First-principles data

CSi2 (P3m1) was studied in rev-vdW-DF2 (remark: doubtful: it includes the strain energy of another functional's geometry), where its energy of formation equals 0.22 eV per atom.

PtSn3S6Se2 (Cm) (pressurized to 1 GPa) was studied in PBEsol, where its calculated smallest direct gap equals 0.657 eV.

Al4Ba (I4/mmm) was studied in PBEsol, where its volume equals 23.0 Å³ per atom.

Within r2SCAN+D3(BJ), CaPbF4 (P4/nmm) is found to have a mean electron mass of 0.64 electron masses.

Within PET-OMat-S+D3(BJ) (machine-learned potential), Sb6SeTe8 (Cm) is found to have a bulk modulus of 28 GPa.

In2Sb2Se3Te3 (Imm2) was studied in PET-MAD-S 1.6 (machine-learned potential) (remark: without LO-TO splitting), where its top optical phonon equals 159 cm⁻¹.

Ga4PAs2Sb (P3m1) was studied in PBEsol, where its volume equals 23.4 Å³ per atom.

AgNiCu2Al4 (Pmmm) was studied in PBE, where its volume equals 13.9 Å³ per atom.